Calculated properties

Compound, Space group, Theory, Net moment [μB/atom]
ScLiF4, Pbcn, r2SCAN, 0.0
Pd2La2O5, P4_2/m, r2SCAN+rVV10, 0.0
defect chalcopyrite CdGa2Se4, I-4, r2SCAN, 0.0
FeLiK2O3, Cmme, r2SCAN, 0.0
AgNaF4, I4/mcm, r2SCAN, 0.0
Hg3Se2Cl2, I2_13, r2SCAN+rVV10, 0.0
Lu2PbS4, Pnma, r2SCAN, 0.0
anti-Ruddlesden–Popper Ba4As2O, I4/mmm, r2SCAN+rVV10, 0.0
SnCdGeAsP, P1, r2SCAN, 0.0
Na2RbP, Pmmn, r2SCAN+rVV10, 0.0
HfAu3Te4, P-43m, r2SCAN+rVV10, 0.0
Tc2Ge, I4/mmm, r2SCAN, 0.0